First-principles data

At the DFT-r2SCAN level, a Ta_i center in gallium(III) nitride (GaN) (q = +3) shows a nearest-neighbor Ta–Ga distance of 2.43 angstrom and a spring constant for stretching between tantalum and the closest gallium atom of 15.7 eV/Å².